r2SCAN run on francium lanthanum niobium oxide (Fr₃LaNb₂O₈) (No. 164) finished: average atomic basin volume of francium from Bader analysis = 39.8 Å^3, average atomic basin volume of lanthanum from Bader analysis = 19.1 Å^3, average atomic basin volume of niobium from Bader analysis = 11.5 Å^3, average atomic basin volume of oxygen from Bader analysis = 19.2 Å^3
r2SCAN run on Zr6SnBi2 (P-62m) finished: Vzz at the Sn nucleus = -11.3 ×10²¹ V/m², quadrupole asymmetry parameter for tin = 0.00, Vzz at the Bi nucleus = 11.5 ×10²¹ V/m², quadrupole asymmetry parameter for bismuth = 0.00, magnitude of CQ(Bi) = 118 MHz, highest-frequency Bi NQR line = 19.6 MHz
r2SCAN+U run on ZnFeO(AsO4) (P212121) finished: elastic tensor component C44 = 47.6 GPa, elastic tensor component C55 = 45.4 GPa, elastic tensor component C66 = 34.8 GPa
r2SCAN run on Mg-Pt-In compound Mg₂Pt₃In₂ (No. 166) finished: electronic DOS at the Fermi energy = 0.23 per eV per atom
r2SCAN run on Mg-Rh-Zn compound MgRh₂Zn₃ (No. 11) finished: ΔHf = -0.42 eV atom⁻¹
r2SCAN+rVV10 run on yttrium cobalt iodide (Y₆CoI₁₀) (No. 2) finished: closest Y–Co contact distance = 2.54 Å, closest Y–I contact distance = 3.00 Å
r2SCAN run on Sr-In-Pb compound Sr₂₁In₈Pb₇ (No. 225) finished: G = 17.2 GPa, Young's modulus E = 43.2 GPa, Poisson's ratio = 0.26, ρ_calc = 5.16 g/cc, bulk modulus = 29.5 GPa, universal elastic anisotropy index = 0.15
r2SCAN+rVV10 run on C₁₅H₁₂Ag₂N₄O₆S (No. 2) finished: in-plane electron effective mass = 5.6 m₀, electron DOS mass mde = 8.0 m₀, effective density of states in the conduction band at 300 K = 5.7e+20 per cm³, E_CB2 − E_CB1 = 0.16 eV, valence-band hole effective mass = 8.6 m₀, in-plane mh* = 5.8 m₀
HSE06 run on MnScF5 (C2/c) finished: maximum absolute site-projected moment within Mn spheres = 4.18 μB
r2SCAN+rVV10 run on tin selenide (SnSe) (No. 63) finished: ΔHf = -0.35 eV atom⁻¹ [lab value: SnSe (Pnma): formation enthalpy = -88.7 kJ/mol (298.15 K)]
r2SCAN+rVV10 shifted to the HSE06 gap run on UHBr₂ (No. 194) finished: refractive index n (λ → ∞) = 2.17, electronic dielectric constant = 4.73, refractive index n (λ = 589 nm) = 2.38, Δn(λ → ∞) = 0.188, optical birefringence at 589 nm = 0.391, optical absorption edge at 1 μm⁻¹ (direct transitions only) = 2.24 eV
r2SCAN+U shifted to the HSE06 gap run on sodium nickel plutonium oxide (Na₂NiPuO₆) (No. 14) finished: calculated offset of the absorption onset above the band gap = 0.09 eV, optical absorption edge at 10 μm⁻¹ (direct transitions only) = 1.80 eV, linear absorption coefficient (direct transitions, 589 nm) = 23 per μm, limiting efficiency of a 0.5-micrometre-thick solar cell based on the direct absorption spectrum = 30.6 %
r2SCAN run on HfCrRuGa (F-43m) finished: Cr spin moment magnitude (with SOC) = 3.09 μB, net spin moment μS from a spin-orbit calculation = 3.00 μB per formula unit
r2SCAN run on gadolinium indium germanide (Gd₂InGe₂) (No. 127) finished: smallest germanium–germanium separation d_min = 2.51 Å, closest In–Ge contact distance = 2.95 Å, closest Gd–Ge contact distance = 2.99 Å
r2SCAN run on Rb2LiAl3H12 (R-3m) finished: mh* (ab plane) = 0.79 m₀, m*h,∥c = 1.4 m₀
r2SCAN+rVV10 shifted to the HSE06 gap run on SnSb₄Se₇ (No. 164) finished: RI at 589 nm (polarization ⊥ c) = 5.45, refractive index n in the crystallographic c direction at λ = 589 nm = 6.34